DFT results

According to r2SCAN with spin-orbit coupling, tetradymite-type Bi2Te2Se [R-3m] has an Eg (r2SCAN+SOC) of 0.23 eV.